Computed values

r2SCAN run on EuWB4 in Cmmm finished: volume = 10.9 Å³ per atom
r2SCAN+D3 run on Ca(OH)2·H2O in Cmc21 finished: net magnetic moment = 0.00 μB per atom
r2SCAN run on LaMn3Co9B6 in R3m finished: density = 7.60 g/cm³, energy above competing phases = 38 meV/atom, cohesive energy = 5.20 eV/atom, states at Fermi level = 0.46 per eV per atom
DFT (r2SCAN) run on ilmenite-type MnVO3 in P-1, start: r²SCAN finished: band gap of the r2SCAN run from which G0W0 starts = 0.49 eV
HSE06+D3 run on Ba3Lu2Au2O5 in I4/mmm finished: calculated band gap = 2.19 eV
DD-r2SCANH with spin-orbit coupling run on CsNbI4Cl2 in C2 finished: calculated band gap = 1.95 eV
the RPA on formation and cohesion (on PBE's orbitals) run on ZrNH in F-43m finished: formation energy by the RPA = -1.15 eV per atom, cohesive energy by the RPA = 5.49 eV per atom
r2SCAN+U run on Sr3Co2IrO9 in P-3m1 finished: density = 6.70 g/cm³
r2SCAN, on the structure from HSE06, of the electrons alone, at long wavelengths run on pyrargyrite silver thioantimonite finished: refractive index in r2SCAN = 2.698, birefringence in r2SCAN = 0.222 [experiment: refractive index 3.1 (pyrargyrite, at 589 nm), size of the birefringence 0.2 (pyrargyrite, at 589 nm, uniaxial negative)]
r2SCAN run on ScNi4Al8 in I4/mmm finished: net magnetic moment = 0.00 μB per atom
optB86b-vdW run on H5O2Cl in P2/m finished: density = 1.32 g/cm³ [experiment: H5O2Cl (solid, P21/c): density 1.46 g/cm³]
r2SCAN run on W4Be2C5 in R-3m finished: shear modulus = 271 GPa, Young's modulus = 647 GPa
r2SCAN run on SrAl2NF5 in Immm finished: formation energy = -3.07 eV per atom
r2SCAN run on Pd2AgCd in I4/mmm finished: formation energy = -0.30 eV per atom
HSE06 with spin-orbit coupling run on KCuTe in P63/mmc finished: excess of the least direct gap over the band gap by HSE06 with spin-orbit coupling = 0.00 eV, narrowing of HSE06's band gap by spin-orbit coupling = 0.18 eV
r2SCAN+U+rVV10 run on ordered inverse spinel cobalt orthotitanate finished: volume = 10.8 Å³ per atom